crystal; space group; system; method; remark; result
otherwise H-covered Si(001)-2×1; -; "band of the Si-Ge stretch of GeH3 bonded to Si (mixed with the motion of the slab's own bonds; 2 modes per cell) at the reacting site after the step Ge2H6(g) → GeH3* + GeH3* (at the two atoms of one dimer (bare Si and bare Si)), 2.4 nm² cell"; rev-vdW-DF2; "not checked against measurements; the product may have lower forms; less sure, as it couples to atoms that were held"; infrared intensity (per cell, field normal to the surface) 0.0 km/mol
reaction Mo((CH3)3CN)2(NH3)* → Mo((CH3)3CN)(NH3)* + (CH3)3CN* on Mo/N-terminated β-Mo2N(001); -; -; RPBE//rev-vdW-DF2; the program warned about an electronic state; activation barrier from the adsorbed reactant 1.59 eV
wurtzite AlN with In on 8.33% of the cation sites and Lu on 8.33% of the cation sites; -; stress-free, one quasi-random Al40In4Lu4N48 cell, single domain; r²SCAN+rVV10; not checked against measurements; "elastic constant C11 349 GPa; elastic constant C12 139 GPa; elastic constant C13 113 GPa; elastic constant C33 329 GPa; elastic constant C44 103 GPa"
RhAl; Pm-3m, cubic; free-standing [100] nanowire (d = 0.58 nm), Al3Rh3 per period, 6 atoms in total; r2SCAN meta-GGA; not checked against measurements; "excess energy over the bulk crystal (0 K) 1.425 eV/atom; excess energy per nominal surface area (0 K) 2.52 J/m²"
gaseous V(iPr)Cl3; -; name: trichloro(isopropyl)vanadium; ωB97M-V//ωB97X-D3(BJ); not checked against measurements; "vertical ionization energy 8.81 eV; adiabatic ionization energy (the cation is rearranged) 8.12 eV; vertical electron affinity 2.82 eV; adiabatic electron affinity 3.38 eV; anion vertical detachment energy 3.81 eV"
decomposition of chemisorbed or physisorbed SiH2F2 to surface-bound SiHF2 and H on Co/Si-terminated CoSi(100); -; -; harmonic transition-state theory on RPBE//rev-vdW-DF2; it probably has a faster way to split; "log10 of the forward rate constant in s⁻¹ (200 °C) 9.7; log10 of the forward rate constant in s⁻¹ (300 °C) 10.3; log10 of the forward rate constant in s⁻¹ (400 °C) 10.7; log10 of the backward rate constant in s⁻¹ (300 °C, per site at unit coverages) 10.3; log10 of the reaction probability per collision from the gas (300 °C) -0.6"
hydroxyl-terminated bixbyite In2O3(111) with 3.4 bridging OH groups per square nanometer; -; band of the Si-O stretch of O bonded to two In and Si (one mode per cell) at the reacting site after the step O-H* + SiMe3(NMe2) → O-SiMe3* + HNMe2, supercell cross-section 1.8 nm²; GGA-PBEsol; "not checked against measurements; the product may have lower forms; rough, from few k-points"; infrared intensity (per cell, summed over both in-plane directions) 110 km/mol
otherwise Cl-passivated Ge(001)-2×1 surface; -; reaction H* + H* → H2(g) (recombinative desorption) at the two atoms of one dimer (Ge-H and Sn-H), periodic surface cell, 2.56 nm²; r²SCAN+rVV10; the surface rearranged as it relaxed; "zero-point correction to the activation barrier -0.08 eV; zero-point correction to the reaction energy (to the separated products) -0.11 eV"
TaN; P-6m2, hexagonal; one O atom captured by the N monovacancy, O coordinated by 6 Ta and 8 N, vacancy formation energy included, O referenced to O2 gas and removed N to elemental N; RPBE on rescaled r²SCAN geometries; not checked against measurements; "solution energy (without zero-point energy) -0.59 eV; solution energy (with zero-point energy from r2SCAN) -0.55 eV"
undercoordinated Si site (three C neighbors, one dangling bond) to which Cl has been added near the boundary between SiO2 and the polar planes of 4H-SiC; -; 4H-SiC(0001) Si-face/SiO2, interface no. 1, 0.8 Å on the semiconductor side; HISS; "one site in one model; the site was built around H, so may be tight; a lower structure may be missing; not checked against measurements"; "binding energy (positive if bound) relative to a free Cl atom (charge 0 before and after) 2.93 eV; binding energy (positive if bound) relative to a free Cl atom (Fermi level at the VBM of 4H-SiC) 0.93 eV; binding energy (positive if bound) relative to a free Cl atom (Fermi level at mid-gap of 4H-SiC) 2.77 eV; binding energy (positive if bound) relative to a free Cl atom (Fermi level at the CBM of 4H-SiC) 2.79 eV"
CH2CHI on Rh(111); -; -; detailed balance with unit sticking on optB88-vdW//rev-vdW-DF2; "the same calculation in rev-vdW-DF2 missed its lab check on binding energies; some starts fell apart, so it may be short-lived"; "log10 of the desorption rate constant in s⁻¹ (200 °C) -3.6; log10 of the desorption rate constant in s⁻¹ (300 °C) 0.0; log10 of the desorption rate constant in s⁻¹ (400 °C) 2.5"
bare molybdenum(110); -; "reaction [C4H9S]* + MoO2(acac)2 → acac* + [C4H9S]MoO2(acac) (MoO2(acac)2 = bis(acetylacetonato)dioxomolybdenum) at a full inhibitor layer of butanethiol (bound by BuSH → C4H9S* + ½ H2; 5.9 per nm²), simulation cell cross-section 1.54 nm²"; rev-vdW-DF2//r²SCAN+rVV10; "not checked against measurements; a structure isn't fully relaxed; from a constrained structure, not a true saddle; its electronic state is in doubt"; "transition-state energy (relative to the separated reactants) 6.51 eV; activation barrier (from the adsorbed state) 7.19 eV"
180° domain wall on (100) in ferroelectric orthorhombic Pca2_1 HfO2 with Sr substituted for Hf at the wall; -; with the tetragonal pattern reversed and the polar layers in register, charge -2, defect at (0, 0, 0) of the non-polar parent's cell, one defect per 51 Å² of wall, wall moving with oxygen crossing the cation plane; LDA on r²SCAN+rVV10 geometries; not checked against measurements; barrier for the same area of wall without the defect 0.124 eV
HfZrO4; Pc, monoclinic; oxygen divacancy, ordered alloy, ground-state structure in each charge state; r2SCAN meta-GGA; "the pair may not be bound; not checked against measurements"; "relaxation volume (charge +4, Fermi level at the valence band top) -0.1 Å³; relaxation volume (charge +4, Fermi level at the conduction band bottom) 8.2 Å³; slope of the formation energy with tensile biaxial strain in the (001) plane (charge +4, Fermi level at the valence band top) 35 meV/%; slope of the formation energy with tensile strain under uniaxial stress along [100] (charge +4, Fermi level at the valence band top) 19 meV/%"
H_i in a-In-Ga-O (In:Ga = 2:1); -; sample #7, 180 atoms; r2SCAN meta-GGA; "a learned potential made the glass; not checked against measurements"; "mean energy over all O sites, relative to the most stable form found (charge +1) 0.93 eV; standard deviation of the energy over all O sites (charge +1) 0.40 eV"
gaseous CBrI2⁻; -; singlet, anion of: bromodiiodomethyl radical; ωB97X-D3(BJ); -; "C-Br distance 2.010 Å; C-I distance (center to ligand) 2.216 Å; Br-C-I angle 104 degrees; I-C-I angle 104 degrees"
reaction cyclo[C(CH2CH3)CH2CH2CHCH]* → EtCpH* + H* on Al/Ni-terminated NiAl(110); -; EtCpH: 1-ethylcyclopentadiene; rev-vdW-DF2; -; "C-H distance in the transition state (breaking bond) 1.59 Å; magnitude of the transition state's imaginary frequency (rigid slab) 485 cm-1; net Bader charge on the adsorbate in the transition state 0.01 e; zero-point correction to the forward barrier -0.18 eV"
scission of CH2NCH* into CH2NC* and H* on the (011) face of IrSi terminated by Si (axes b < a < c); -; -; harmonic transition-state theory on RPBE//rev-vdW-DF2; -; "log10 of the forward rate constant in s⁻¹ (200 °C) 5.9; log10 of the forward rate constant in s⁻¹ (300 °C) 7.1; log10 of the forward rate constant in s⁻¹ (400 °C) 8.0; log10 of the backward rate constant in s⁻¹ (300 °C, per site at unit coverages) 6.5"
the gas-phase dissociative electron attachment e⁻ + BBr3(OMe2) → BBr3⁻ + Me2O; -; -; B2GP-PLYP-D3(BJ)//ωB97X-D3(BJ); not checked against measurements; thermochemical threshold energy at 0 K -0.28 eV
O interstitial in low-density amorphous InGaZnO4 (5.24 g/cm³); -; site with a peroxo group for q = 0, binding Zn (2.11 Å) and In (2.21 Å) through one O, Ga (1.90 Å) and In (2.25 Å) through the other; HSE06 hybrid DFT; "a learned potential made the glass; not checked against measurements, and a related check on crystals missed; the RPA puts such levels lower in energy; one site in one model"; transition level below conduction band (0/-2) 0.97 eV
fluorinated α-Al2O3(0001), with 10.2 F per nm²; -; reaction Al(OCH3)2* + F* + CH3OH(g) → Al(OCH3)3* + HF(g) at a top Al atom (originally bonded to 3 F and 3 O), in a rebuilt form of the surface, 1.37 nm² cell; ωB97M-V//r²SCAN+rVV10; "not checked against measurements; the starting site has a lower form; the surface has many rebuilt forms, and lower ones may exist"; reaction energy of the ligand's uptake 0.04 eV
V_O near the a-HfO2/a-Al2O3 interface; -; 0.9 Å into the amorphous HfO2 from interface 1, total charge +2, reaction: H in the O vacancy + H on a nearby anion → the vacancy + H2; HSE06 + transition-state theory with a kT/h prefactor; "one path at one site in one model; may include a change elsewhere in the stack; the products have a lower arrangement; not checked against measurements"; "log10 of the zero-point-corrected reverse rate per second (at 125 °C) 6.9; log10 of the zero-point-corrected reverse rate per second (at 400 °C) 9.6"
non-crystalline Al2SiO5; -; one triplet O2 molecule, bottleneck of a single cell, ring of 3 Al + 4 Si + 7 O, center 1.56 Å from nearest unperturbed host atom, min. contact O–O 2.28 Å; r²SCAN+rVV10; "not checked against measurements; a learned potential made the glass; bonds of the glass change; the search can miss sites where the gas takes an electron or reacts; counted from a lower form of the glass"; barrier to diffusion (highest point of the easiest path through the glass, relative to the lowest site) 2.19 eV
reaction Ru(C2H5)Cp(CO)2(g) + 7 HCOOH(g) → Ru(s) + 16 CO(g) + 12 H2(g); -; -; CCSD(T) with measured sublimation enthalpies; -; reaction enthalpy at 298 K 11.06 eV